Calculated properties

Formula; System; Theory; Remark; Result
oxygen interstitial near the heterointerface of an amorphous HfO2 film on amorphous InGaZn4O7; 0.5 Å into the amorphous InGaZn4O7 from interface 1, bonded to 1 Ga + 1 In + 2 Zn at charge 0, bonded to 1 Ga + 1 In + 2 Zn at charge -2; HSE06; "one site in one model; the defect moves or rebonds away from this site"; "M_tot (spin) for charge state -2 0.00 μ_B; d_min of the O atom (bond to Zn, q = -2) 1.925 Å; IAO charge of the O atom, charge state -2 -1.05 e"
interstitial O near the interface of SiO2 with GaN of either polarity; 0.8 Å into the amorphous SiO2 from interface 1, the Ga face, (0001), of GaN against SiO2, bonded to 2 Ga + 1 Si at charge +1, bonded to 1 Ga + 1 Si at charge -2; HSE06; "one site in one model; the defect moves or rebonds away from this site"; "M_tot (spin) for charge state -1 1 μ_B; d_min of the O atom (bond to Si, q = -1) 1.624 Å; IAO charge of the O atom, charge state -1 -0.86 e; Hirshfeld spin moment of the O atom carrying the most spin, charge state -1 0.68 μ_B"